DFT results

## InAu5PdSb in Amm2
GGA-PBEsol results
density of states within about 0.4 eV of the Fermi level: 0.327 states/eV per atom
shear modulus (Hill average): 19.68 GPa
Young's modulus (Hill average): 56.40 GPa
highest zone-centre vibration of the computed cell: 148.0 cm⁻¹
energy of mixing from Pd6InSb and Au6InSb in the P-6m2 structure: -13.73 meV/atom
Poisson's ratio (Hill average): 0.433

## CuZrSc4 in P4/mmm, Zn substitutional on Cu, sublattice concentration 1/4
r2SCAN+rVV10+SOC results
density of states within about 0.4 eV of the Fermi level: 1.214 states/eV per atom

## Cu2Al3 in P-3m1, Hg substituting for Al (11-fold site), 1 in 18
r²SCAN results
density of states within about 0.4 eV of the Fermi level: 0.241 states/eV per atom

## Ir6CrTi in P-6m2
HSEsol results
density of states within about 0.4 eV of the Fermi level: 0.378 states/eV per atom

## SnNiPdZr in F-43m
SOGGA results
density of states within about 0.4 eV of the Fermi level: 0.522 states/eV per atom

## Ca7Ba2 in P-31m
HSE06 results
density of states within about 0.4 eV of the Fermi level: 0.957 states/eV per atom

## Pd2Si in P31m, W substituting for Pd (4-fold site), 1 in 18
rev-vdW-DF2 results
density of states within about 0.4 eV of the Fermi level: 0.355 states/eV per atom

## PdW4Ta5 in P4/mmm
r²SCAN results
density of states within about 0.4 eV of the Fermi level: 0.730 states/eV per atom

## Pd3HfTe7Se in P3m1, Br substitutional on Te (site 2 of 7), sublattice concentration 1/21
SOGGA results
density of states within about 0.4 eV of the Fermi level: 0.433 states/eV per atom

## HfMnAu4 in P4/mmm
GGA-PBEsol results
density of states within about 0.4 eV of the Fermi level: 0.419 states/eV per atom
spin polarisation near the Fermi level: 18.06 %
largest spin moment on one atom: 3.981 μB

## PdPt2Ti2 in P4/mbm
GGA-PBEsol results
density of states within about 0.4 eV of the Fermi level: 0.745 states/eV per atom

## Pd8Pt4Ba in C2/m
rMS-RPBEl results
density of states within about 0.4 eV of the Fermi level: 1.193 states/eV per atom

## Ni3Mo4 in Cmmm, Mn substitutional on Mo (15-fold site), sublattice concentration 1/16
GGA-PBEsol results
remark: doubtful: the cells may be in different spin or electronic states, so their differences needn't come from the stated change
density of states within about 0.4 eV of the Fermi level: 1.107 states/eV per atom

## Ga6Ni4Ba in P-6m2, neutral vacancy on the Ni sublattice (8-fold site), periodic cell with 33 atoms
HSE06 results
density of states within about 0.4 eV of the Fermi level: 0.334 states/eV per atom

## Ir7Mo in Fm-3m, neutral antisite Mo on the Ir sublattice (next to 12 Ir), periodic cell with 32 atoms
GGA-PBEsol results
density of states within about 0.4 eV of the Fermi level: 0.805 states/eV per atom

## ordered Fe3Ga0.5Al0.5 in P4/mmm, Pb substitutional on Al, sublattice concentration 1/4
r2SCAN+rVV10 results
density of states within about 0.4 eV of the Fermi level: 0.450 states/eV per atom
spin polarisation near the Fermi level: -34.25 %
net spin moment of the cell: 58.24 μB
largest spin moment on one atom: 2.609 μB

## Al8CuTi3 in Imm2
MS-PBEl results
density of states within about 0.4 eV of the Fermi level: 0.433 states/eV per atom

## ordered Hf0.25Zr0.75Bi in Pmmn, neutral antisite Zr on the Hf sublattice, periodic cell with 32 atoms
rVV10 results
density of states within about 0.4 eV of the Fermi level: 0.607 states/eV per atom

## Ga5N2P2Sb in Cm, neutral P vacancy (site 2 of 2), 30-atom cell
GGA-PBEsol results
density of states within about 0.4 eV of the Fermi level: 0.200 states/eV per atom

## MgRhPtAl in F-43m, Cu substituting for Rh, 1 in 8
optPBE-vdW results
density of states within about 0.4 eV of the Fermi level: 0.412 states/eV per atom

## Au2YMg in P63/mmc, Mn substitutional on Mg, sublattice concentration 1/8
GGA-PBEsol results
density of states within about 0.4 eV of the Fermi level: 0.539 states/eV per atom
spin polarisation near the Fermi level: -1.77 %
net spin moment of the cell: 3.816 μB
largest spin moment on one atom: 3.967 μB

## Al5CoSc3 in Amm2, neutral vacancy on the Al sublattice (6-fold site), periodic cell with 36 atoms
r²SCAN results
density of states within about 0.4 eV of the Fermi level: 0.598 states/eV per atom

## Ga2ZrMg in P4/mmm, neutral interstitial N atom, periodic cell with 32 atoms
HSE06 results
density of states within about 0.4 eV of the Fermi level: 0.281 states/eV per atom

## Y2Pt4Al3Ge in P-4m2, neutral Al vacancy (4-fold site), 30-atom cell
GGA-PBEsol results
density of states within about 0.4 eV of the Fermi level: 0.505 states/eV per atom